First-principles data

At the PBE0-D3(BJ)/SMD//B3LYP-D4 with no outer waters level, the reaction [Fe(H2O)6]³⁺ + C4H5NO4²⁻ ⇌ [Fe(C4H5NO4)(H2O)3]⁺ + 3 H2O in aqueous solution (ligand, in any protonation state: iminodiacetate) (remark: the same calculation in ωB97M-V/SMD missed its lab check; the method's mean absolute error on like measurements is 8.8 log units) shows a log10 of the complex formation constant at 25 °C of 36.9.

According to r2SCAN-D4//ωB97X-D3(BJ), the electron-attachment-induced cleavage of vapor-phase SnClI into neutral SnCl and the atomic iodine anion (remark: not checked against measurements) has a thermodynamic threshold energy at 0 K of -0.25 eV.

At the B3LYP-D4/C-PCM level, the first intermediate in the aqueous cleavage of the Si-N bond of Si(NH2)F2-NH2 (a cluster model of silicon nitride) by HF with H3O⁺ (3 further explicit waters, etchant at 1 mol/L, its parts already together, associative path; at this point: adduct) shows a d(Si–N) for the bond to the leaving group of 1.736 angstrom.

According to r2SCAN+rVV10//rev-vdW-DF2, the reaction 3 Mo(PF3)6(g) + 2 SiHCl3(g) → Mo3Si(s) + SiCl4(g) + 18 PF3(g) + 2 HCl(g) (remark: this method missed its lab check, putting depositions too far uphill) has a reaction energy from total electronic energies of 13.31 eV, a ΔG at 200 °C with each gas at 1 bar of -0.40 eV, a ΔG at 300 °C with each gas at 1 bar of -2.98 eV and a ΔG at 400 °C with each gas at 1 bar of -5.51 eV.

According to RPBE, Si at the Mo(110)/Ti(0001) coincidence interface (areal solute density 1/1.05 nm⁻², commensurate 15:14 surface cells, θ = 0.4°, ε(Ti) = 1.4%, -0.6%) (remark: the same calculation in r2SCAN missed its lab check; an idealized interface, with no sites tried inside the Ti; the partner has distorted; the host has moments that may be an artifact) has a Rice-Wang change in cleavage work per impurity atom (negative when embrittling), impurity left on the Ti side of the cleaved interface of 1.21 eV.

At the rev-vdW-DF2 level, CoH(PF3)2(a) → Co(PF3)2(a) + H(a) on the Co(0001) facet shows a d(Co–H) at the transition state for the bond being cleaved of 2.77 angstrom, an absolute value of the transition-state imaginary frequency, frozen slab of 488 cm⁻¹, a net adsorbate charge at the transition state from Bader analysis of -0.47 e and a ZPE(TS) − ZPE(reactant state) of -0.04 eV.

According to DFT (LDA), Ge-alloyed polar Pca2₁ ZrO2 with Ge on 3.12% of cation sites (zero stress, single Zr31GeO64 SQS, single domain, axis 1 ∥ long axis, axis 3 ∥ P (fluorite reference)) (remark: not checked against measurements) has an elastic constant C44 of 83 GPa, an elastic constant C55 of 86 GPa and an elastic constant C66 of 123 GPa.

According to LAK, an O vacancy in an m-HfO2(001) stack contacted on both sides by TaN(001) electrodes (interface 1, m-HfO2 side, 4.4 Å from the electrode's surface plane, site bonded to 3 Hf, 7.5×10¹³ /cm²) (remark: one site in one model; unstable Bader basins) has an electron transfer to the electrode from the defect (QTAIM/Bader), number of electrons of -0.02.